{"compound": "CoFe (11-20) surface", "space_group": "R-3m, #166", "system": "t_film = 6.3 Å", "method": "DFT (LDA)", "magnetic moment [μB per atom]": 2.2}